HSE06 with spin–orbit coupling run on CdSnAsP in I2₁2₁2₁ finished: intrinsic thermopower at 600 K with a scattering rate proportional to the density of states = -617 μV/K, intrinsic thermopower at 900 K with a scattering rate proportional to the density of states = -398 μV/K
r2SCAN with spin–orbit coupling run on YbCdGe in P-62m, n-type carriers (remark: The undoped crystal's own electrons and holes change the coefficient by 10 μV/K or more up to 10²⁰ per cm³ at 300 K, up to 10²¹ at 600 K and up to 10²¹ at 900 K, and the second set's often at heavier doping and lower temperature too. Those values hang on the overlap, and on giving electrons and holes the same relaxation time. r2SCAN can close a real gap) finished: highest power factor normalised by the relaxation time at room temperature = 51 ×10¹⁰ W/(m K² s), highest power factor normalised by the relaxation time at 600 K = 88 ×10¹⁰ W/(m K² s), highest power factor normalised by the relaxation time at 900 K = 88 ×10¹⁰ W/(m K² s)
r2SCAN with spin–orbit coupling run on Cu2MgGeTe4 in I-42m, holes (remark: The undoped crystal's own electrons and holes change the coefficient by 10 μV/K or more up to 10¹⁸ per cm³ at 300 K, up to 10¹⁹ at 600 K and up to 10²⁰ at 900 K, and the second set's often at heavier doping and lower temperature too. Those values hang on the gap, and on giving electrons and holes the same relaxation time. r2SCAN usually makes a gap too narrow. HSE06 gives these bands a gap of 0.71 eV) finished: Seebeck coefficient (1e+18 cm⁻³ doping, 600 K) = 12 μV/K, Seebeck coefficient (1e+19 cm⁻³ doping, 600 K) = 227 μV/K, Seebeck coefficient (1e+20 cm⁻³ doping, 600 K) = 167 μV/K, Seebeck coefficient (1e+21 cm⁻³ doping, 600 K) = 68 μV/K
r²SCAN run on Nb₃AlC₂ in P6₃/mmc finished: phonon free energy at 50 K = 65 meV/atom, phonon free energy at 100 K = 64 meV/atom, phonon free energy at 200 K = 55 meV/atom, phonon free energy at 298 K = 39 meV/atom, phonon free energy at 600 K = -46 meV/atom, phonon free energy at 1000 K = -216 meV/atom
HSE06 with spin–orbit coupling run on Bi2SnSe4 in R-3m finished: number density of carriers of each sign without doping at room temperature = 8.4e+16 cm^-3, number density of carriers of each sign without doping at 600 K = 3.1e+18 cm^-3, number density of carriers of each sign without doping at 900 K = 1.6e+19 cm^-3
r2SCAN+rVV10 and r2SCAN run on cubic antiperovskite Sr₃PN finished: Froehlich coupling parameter of the electron polaron = 1.46, electron-polaron binding energy E_b = 52 meV, electron effective mass including polaronic renormalisation = 0.46 m_0, hole Fröhlich coupling constant = 1.63, hole-polaron binding energy E_b = 58 meV, m* (hole polaron) = 0.66 m_0
r2SCAN+rVV10 run on K₃LuSb₂ in Ibam finished: average self-force constant of K = 23 N/m, average self-force constant of Lu = 120 N/m, average self-force constant of Sb = 74 N/m
r2SCAN+rVV10 run on Ca3Sn2S7 in P63 finished: specific heat at constant volume at 298 K = 0.470 kJ/(kg K)